At the r2SCAN+rVV10 level, Al(CH3)3 on a clean Al(111) slab (intact molecule, surface coverage 0.91 nm^-2) (remark: this method missed its lab check) shows an energy of adsorption from one-half of an isolated hexamethyldialuminum molecule of -0.12 eV.
According to a mean-field microkinetic model on rev-vdW-DF2 (worse than guessing on published processes), thermal ALD of Mo3Si on Si-terminated Mo3Si(110) from MoCl5, then SiH3Cl (doses: 10 Pa for 2 s then 100 Pa for 10 s, with 5 s purges) (remark: this model missed its lab check; some by-products' volatility is assumed; no growth of Mo3Si; that may be false, as this functional puts deposition too far uphill; the amount may depend on the film's assumed reach) has a net Mo GPC at 100 °C of 0.00 atoms/nm², a net Si GPC at 100 °C of 0.00 atoms/nm², a net Mo GPC at 200 °C of 0.087 atoms/nm² and a net Si GPC at 200 °C of 0.17 atoms/nm².